First-principles data

1. ZnO, doped with 10^20 cm⁻³ Li, grown at 1300 °C with anion share 1 and 10^0 bar of hydrogen, annealed at 1100 °C: VASP (PBEsol with hybrid band edges) (remark: hydrogen from H2 or its compound with the anion, whichever gives it the lower chemical potential) thermal ionisation energy of the acceptor 0.400 eV
2. WSe$_{2}$ with Nb impurities at 10^19.6 cm⁻³, grown at 1100 °C under conditions corresponding to 0.3 on a scale from anion-poor (0) to anion-rich (1): HSE06 with charged-cell correction thermal ionisation energy of the acceptor 0.139 eV
3. 4H-SiC crystal grown in hydrogen (10^−1 bar, 2200 °C, anion share 1) with Al incorporated at 10^20.4 cm⁻³: HSE06 with charged-cell correction (remark: hydrogen from H2 or its compound with the anion, whichever gives it the lower chemical potential) thermal ionisation energy of the acceptor 0.213 eV
4. Ge, doped with 10^20.42 cm⁻³ Ga, grown at 700 °C: HSE (25% exact exchange in Si, 33% in Ge) thermal ionisation energy of the acceptor 0.00983 eV
5. GaN–20% AlN solid solution with 10^15.8 cm⁻³ Mg doping, grown at 1250 °C (anion share 0.9): HSE (33% exact exchange) thermal ionisation energy of the acceptor 0.551 eV
6. 45% SnO$_{2}$-alloyed GeO$_{2}$ (dopant: Al at 10^15.85/cm³, T$_{growth}$: 1000 °C, anion share: 0.66, hydrogen pressure during growth: 10^−4 bar): HSE (33% exact exchange) with charged-cell correction (remark: hydrogen from H2 or its compound with the anion, whichever gives it the lower chemical potential) thermal ionisation energy of the acceptor 0.915 eV
7. ZnTe with Li impurities at 10^19.1 cm⁻³, grown at 800 °C under conditions corresponding to 0.9 on a scale from anion-poor (0) to anion-rich (1): HSE (33% exact exchange) with PBEsol spin-orbit shift thermal ionisation energy of the acceptor 0.0447 eV
8. CuBr–10% CuI solid solution with 10^17.9 cm⁻³ Li doping, grown at 200 °C (anion share 0.95): HSE (33% exact exchange) with PBEsol spin-orbit and vibrational edge shifts thermal ionisation energy of the acceptor 0.229 eV